[DFT (r2SCAN)] Ba₅SbP₂ in Fmmm, neutral Ba vacancy (V_Ba) (4-fold site), 32 atoms per supercell: average nearest-neighbor outward relaxation at the defect site = 0.155 Å, max. displacement of host atoms = 0.264 Å
[DFT (r2SCAN)] TaRh₂Ga in P4/mmm, neutral Rh on the Ta site (Rh_Ta), 32 atoms per supercell (remark: doubtful: the result may have an error that comes from the set-up or the analysis): average nearest-neighbor outward relaxation at the defect site = -0.055 Å
[DFT (r2SCAN)] Na₃Ba₃PBi₂ in P31m, neutral Na vacancy (V_Na), 27 atoms per supercell: average nearest-neighbor outward relaxation at the defect site = -0.021 Å, max. displacement of host atoms = 0.199 Å
[DFT (r2SCAN)] TaIrCo₆ in P4/mmm, neutral Co vacancy (V_Co) (next to 8 Co and 4 Ir), 32 atoms per supercell: average nearest-neighbor outward relaxation at the defect site = -0.037 Å, max. displacement of host atoms = 0.057 Å